Calculated properties

Ti4HfC4 (I4/m) by MACE-MPA-0 (machine-learned potential) => heat of formation -0.86 eV atom⁻¹
CsMg2GaSe4 (I-42m) by PET-OMAD-S (machine-learned potential) => heat of formation -0.96 eV atom⁻¹
SnTaSi₂CGe₃ (Cm, monoclinic) by DFT-PBEsol => heat of formation 0.40 eV atom⁻¹
W₂RuN₃ (R32, rhombohedral) by optB88-vdW (remark: doubtful: it includes the strain energy of another functional's geometry) => heat of formation -0.06 eV atom⁻¹
Cu₂Pd₃Mg (P3̄m1, trigonal) by DFT-HSE06 => heat of formation -0.51 eV atom⁻¹
Al₂PbSi₂O₈ (P3̄, trigonal) by DFT-PBEsol => heat of formation -2.70 eV atom⁻¹
Zn₂YGe (P4/mmm, tetragonal) by AM05 => heat of formation -0.43 eV atom⁻¹
MoSc₂B₆ (P6/mmm, hexagonal) by DFT-HSE06 (remark: doubtful: it includes the strain energy of another functional's geometry) => heat of formation -0.85 eV atom⁻¹
GaYLaGe (Amm2, orthorhombic) by DFT-HSE06 => heat of formation -0.87 eV atom⁻¹
ZnCuLa₂Si₂ (P6̄m2, hexagonal) by MS2 (remark: doubtful: it includes the strain energy of another functional's geometry) => heat of formation -0.56 eV atom⁻¹
VIn₃O₄ (Imm2, orthorhombic) by DFT-PBEsol => heat of formation -1.46 eV atom⁻¹
BAl₆Sb₃As₄ (C2/m, monoclinic) by AM05 (remark: doubtful: it includes the strain energy of another functional's geometry) => heat of formation 0.15 eV atom⁻¹
BiZnK₄Sb (R3m, rhombohedral) by DFT-PBEsol => heat of formation -0.37 eV atom⁻¹
Ca2Sc2Si2O (I4/mmm) by SevenNet-l3i5 (machine-learned potential) => heat of formation -1.34 eV atom⁻¹
Pd₃Ca₂Sb (R3̄m, rhombohedral) by MACE-MPA-0 (machine-learned potential) => heat of formation -0.81 eV atom⁻¹
SnRhTiLi (F4̄3m, cubic) by DFT-PBEsol => heat of formation -0.70 eV atom⁻¹